{"formula": "TiFeZn", "sg": "I4mm", "xc": "DFT (r2SCAN)", "CIELAB lightness L*": 76, "color coordinate a*": 2, "b* (CIELAB color)": -1, "chroma in the CIE L*a*b* colour space": 2}
{"formula": "trigonal Mg₆Pd₂Ag", "sg": "P3̄m1", "xc": "DFT (r2SCAN)", "average volume per atom [Å³/atom]": 18.0}
{"formula": "hexagonal MgZr₃C₂", "sg": "P6₃/mmc", "xc": "DFT (r2SCAN)", "G-modulus [GPa]": 44.1, "modulus of elasticity [GPa]": 117, "Poisson ratio (ν)": 0.33, "ρ_calc [g/cc]": 5.18, "inverse volume compressibility [GPa]": 111, "universal anisotropy": 5.3}
{"formula": "tetragonal Cs₅CoO₂Te", "sg": "P4/mmm", "xc": "r2SCAN+rVV10 shifted to the HSE06 gap", "theoretical onset–gap separation (E_onset − E_gap) [eV]": 0.03, "direct absorption edge (α = 10 μm⁻¹) [eV]": 2.08, "absorption coefficient at 589 nm from direct transitions [per μm]": 13, "ideal solar cell efficiency for a 0.5 μm thick absorber with direct absorption only [%]": 16.4}
{"formula": "Cs2LiMnO4", "sg": "Cmc21", "xc": "r2SCAN+U shifted to the HSE06 gap", "static index of refraction (electronic only)": 1.81, "optical permittivity ε_opt": 3.28, "optical constant n at 589 nm": 1.86, "static electronic birefringence": 0.034, "Δn(589 nm)": 0.041, "Abbe's number": 25}
{"formula": "hexagonal Hf₅Si₃N", "sg": "P6₃/mcm", "xc": "DFT (r2SCAN)", "450 nm reflectance [%]": 47, "550 nm reflectance [%]": 47, "633 nm reflectance [%]": 47, "650 nm reflectance [%]": 47}
{"formula": "Rb4P2Se6·4H2O", "sg": "Pnnm", "xc": "DFT (r2SCAN)", "theoretical bandgap [eV]": 1.87}
{"formula": "tetragonal Ti₂TaZn", "sg": "P4/mmm", "xc": "DFT (r2SCAN)", "titanium site moment [μB]": 0.63, "tantalum site moment [μB]": -0.12}
{"formula": "monoclinic Rb₃TcN₃", "sg": "P2₁/c", "xc": "DFT (r2SCAN)", "m*_DOS (electrons) [m0]": 3.1, "N_c at 300 K [per cm³]": 1.3e+20, "energy difference between the first and second conduction bands [eV]": 0.00, "m_h* [m0]": 6.1, "hole density-of-states effective mass [m0]": 8.5, "effective density of states for holes at T = 300 K [per cm³]": 6.3e+20}
{"formula": "orthorhombic RbHg₂I", "sg": "Cmcm", "xc": "r2SCAN+rVV10 shifted to the HSE06 gap", "theoretical onset–gap separation (E_onset − E_gap) [eV]": 0.65, "direct absorption edge (α = 10 μm⁻¹) [eV]": 2.10, "absorption coefficient at 589 nm from direct transitions [per μm]": 11, "ideal solar cell efficiency for a 0.5 μm thick absorber with direct absorption only [%]": 13.4}
{"formula": "FeIr", "sg": "Cm", "xc": "DFT (r2SCAN)", "stiffness coefficient c11 [GPa]": 411, "stiffness coefficient c12 [GPa]": 156, "stiffness coefficient c13 [GPa]": 164, "stiffness coefficient c22 [GPa]": 376, "stiffness coefficient c23 [GPa]": 161, "stiffness coefficient c33 [GPa]": 379}
{"formula": "cubic Cs₂TeAt₆", "sg": "Fm3̄m", "xc": "r2SCAN+rVV10", "number of 5p electrons per cesium atom in filled states": 6.0, "barycentre of the filled part of the Cs 5p band referenced to the valence band edge E_v [eV]": -7.91, "number of 5s electrons per tellurium atom in filled states": 2.0, "barycentre of the filled part of the Te 5s band referenced to the valence band edge E_v [eV]": -11.37, "number of 5p electrons per tellurium atom in filled states": 3.4, "barycentre of the filled part of the Te 5p band referenced to the valence band edge E_v [eV]": -4.19}
{"formula": "orthorhombic ZnP", "sg": "Pbca", "xc": "DFT (r2SCAN)", "average volume per atom [Å³/atom]": 17.2}
{"formula": "orthorhombic RbTlPdCl₄", "sg": "Pmmm", "xc": "r2SCAN+rVV10", "average volume per atom [Å³/atom]": 30.5}
{"formula": "orthorhombic Ba₂FePaS₅", "sg": "Cmc2₁", "xc": "r2SCAN+rVV10", "E_form [eV atom⁻¹]": -1.91}
{"formula": "CaHoCuS3", "sg": "Cmcm", "xc": "DFT (r2SCAN)", "abs(C_Q) for Cu [MHz]": 6.98, "highest Cu NQR frequency [MHz]": 3.62}
{"formula": "tetragonal K₂SiH₅F", "sg": "I4mm", "xc": "hybrid DFT (HSE06)", "theoretical bandgap [eV]": 3.93}
{"formula": "Cs2CoPdO4", "sg": "C2/m", "xc": "r2SCAN+U+rVV10", "E_form [eV atom⁻¹]": -1.16}
{"formula": "monoclinic RbLa(SO₄)₂", "sg": "P2/c", "xc": "DFT (r2SCAN)", "mean atoms-in-molecules (AIM) basin volume for Rb [Å³]": 27.2, "mean atoms-in-molecules (AIM) basin volume for La [Å³]": 18.1, "mean atoms-in-molecules (AIM) basin volume for S [Å³]": 3.6, "mean atoms-in-molecules (AIM) basin volume for O [Å³]": 17.2}
{"formula": "monoclinic Ca₂MnPtO₆", "sg": "C2/m", "xc": "hybrid DFT (HSE06)", "theoretical smallest direct gap [eV]": 1.61, "theoretical band gap with SOC [eV]": 1.51}
{"formula": "triclinic U₂I₆Br", "sg": "P1", "xc": "r2SCAN+U", "magnetic polarization J [T]": 0.12}
{"formula": "CsTlWBr6", "sg": "P-31c", "xc": "r2SCAN+U+rVV10", "W–Br nearest-neighbor distance [Å]": 2.56, "Tl–Br nearest-neighbor distance [Å]": 3.31, "Cs–Br nearest-neighbor distance [Å]": 3.51}
{"formula": "orthorhombic Ti₃Sn₂O₁₀", "sg": "Cmm2", "xc": "DFT (r2SCAN)", "ρ_calc [g/cc]": 5.40}
{"formula": "monoclinic K₃NaHf₂Se₆", "sg": "C2/m", "xc": "r2SCAN+rVV10 shifted to the HSE06 gap", "static index of refraction (electronic only)": 2.42, "optical permittivity ε_opt": 5.85, "optical constant n at 589 nm": 2.65, "static electronic birefringence": 0.150, "Δn(589 nm)": 0.250, "Abbe's number": 6.7}